Simulation summary

(3-aminopropyl)triethoxysilane adsorbed on bare β-Mo2N(001), coverage 0.69 per nm², intact
functional: vdW-DF2
remark: the same calculation in r2SCAN+rVV10 missed its lab check; the surface is metastable, as it has a lower form
adsorption energy, defined as E(adsorbate/surface) − E(surface) − E(free adsorbate): -2.13 eV

zinc-blende GaAs (F-43m), Hf on Ga's site, net spin 0 μB at charge +1 and 1 μB at charge 0
functional: HSE
remark: such energies were too low in their lab check
vertical defect-to-conduction-band transition energy, initial charge 0: 0.14 eV
classical (Franck-Condon) emission energy for radiative hole capture at charge 0: 1.21 eV

the reaction cyclo[C(CH2CH3)CH2CH2CH2CH2CH2]* → cyclo[C(CH2CH3)CH2CH2CH2CH2CH]* + H* on Ru(0001)
functional: rev-vdW-DF2
d(C–H) at the transition state for the bond being cleaved: 1.18 Å
magnitude of the imaginary frequency at the transition state in the rigid-slab approximation: 221 1/cm
net atomic Bader charges summed over the adsorbate in the transition state: -0.10 e
ZPE correction to Ea,fwd: -0.03 eV

PdAl (P213), Pd interstitial, interstitial void site, not a split interstitial, lowest-energy configuration found
functional: RPBE + dilute-defect thermodynamics
remark: not checked against measurements
E_f^eff (300 °C, stoichiometric): 3.10 eV
effective formation energy at 300 °C with 0.2 at.% excess Al: 3.82 eV
effective formation energy at 300 °C with 0.2 at.% excess Pd: 2.38 eV

amorphous form of InGaZnO4, O atom (bonded to 2 In, 1 Ga and 1 Zn; 3.46 Å from the defect) at interstitial H (charge -1; as H on metal; nearest metals Zn at 1.6 Å, Zn at 1.7 Å, In at 3.2 Å, In at 3.2 Å and Ga at 3.3 Å)
functional: r²SCAN
remark: such values missed their lab check; a learned potential made the glass; usually not the lowest form at this charge
nuclear quadrupole coupling constant C_Q of ¹⁷O: -1.77 MHz
ηQ: 0.75

SiO2(101) (α-cristobalite, single SiOH: 4.9 nm⁻²), surface O atom (bonded to Si, and to Hf of the adsorbate; 0.3 Å below the adsorbate-free surface's top heavy atom) beside the adsorbed product of the step Hf-O-H* + LaCp3 → Hf-O-La(C5H5)2* + CpH (earlier: HfCl4 binds at O-H and loses Cl as HCl, then H2O replaces the grafted group's Cl with OH, releasing HCl (three times)), adsorption density 0.61 nm⁻²
functional: PBEsol ΔSCF on r²SCAN+rVV10 geometries
remark: its lab check passed, but had no case like this; the product may have lower forms
O 1s binding energy (referenced to the vacuum level of the adsorbate-free surface, calibrated to one measured line): 537.17 eV
XPS chemical shift of O 1s from the substrate component: -0.77 eV

diamond-cubic Ge (Fd-3m), O on Ge's site, charge -2, O relaxed off the site, like an interstitial beside a vacancy, no free-carrier scattering
functional: PBEsol (partly with r²SCAN force constants) + T-matrix and Boltzmann transport
remark: the same calculation in r2SCAN missed its lab check on dopants that give free carriers; rough, as it's largely extrapolated to long waves; rough, as its electronic state depends on the k-points; the host's gap nearly or wholly closes in this functional; rough, as it relaxed to another structure than r2SCAN's; that move may be an artifact of one k-point; rough, as its distortion may be an artifact of one k-point
phonon heat conductivity for 1 × 10²¹ defects per cubic centimeter at 300 K: 5.34 W/m·K

an extra Ga atom in amorphous silicon oxycarbide with 9% C and no H, Fermi level at mid-gap
functional: PBEsol on r²SCAN geometries
remark: not checked against measurements; the glass is a bond-switching model
energetically favored charge state: 1 e

an O vacancy in a stack of amorphous Al2O3 between TiN(001) electrodes, 2.0 Å from the electrode's outer plane at interface 2, at a site bonded to 2 Al + 1 Ti, 8.6×10¹³ per cm²
functional: LAK
remark: one site in one model
number of electrons transferred from the defect to the electrode (Bader): 0.38

amorphous Si3N4 surface with 4.3 NH2 and 4.3 NH groups per nm², Cl atom (bonded to Hf; one of 4 alike) of intact adsorbed HfCl4, adsorption density 0.86 nm⁻²
functional: PBEsol ΔSCF on r²SCAN+rVV10 geometries
remark: not checked against measurements; one small patch, and a learned potential made the glass; the surface is metastable, as it has a lower form
Cl 2p3/2 core-level shift (CLS) from the line of Cl bound to Hf in gas-phase HfCl4: -3.71 eV

surface step SiI(ads) → I(ads) + Si(ads) on TaSi2(10-12) with Si termination
functional: optB88-vdW//rev-vdW-DF2
remark: the same calculation in rev-vdW-DF2 missed its lab check; the saddle is mainly another motion than the bond's breaking
ETS − EIS, with the adsorbed reactant as initial state: 0.47 eV

Mo (Im-3m), free-standing 0.18 nm thick (111) film, 2 atomic layers, 300 K, current along [10-1]
functional: r²SCAN
remark: not checked against measurements; magnetic here, unlike the bulk, perhaps spuriously
ballistic electrical conductance per unit width with a rigid -0.2 eV shift of the Fermi level: 0.000 G₀/nm
ballistic electrical conductance per unit width with a rigid -0.1 eV shift of the Fermi level: 0.000 G₀/nm
ballistic electrical conductance per unit width with a rigid +0.1 eV shift of the Fermi level: 0.000 G₀/nm
ballistic electrical conductance per unit width with a rigid +0.2 eV shift of the Fermi level: 0.000 G₀/nm